First-principles data

Crystal; Symmetry; System; Functional; Median group speed of heat-carrying modes in the direction of best heat conduction [km/s]; Median relaxation time τ of the heat carriers in the direction of maximum thermal conductivity [ps]
monoclinic PtSe4; P2_1/c; temperature: 300 K; r²SCAN+rVV10; 1.9; 23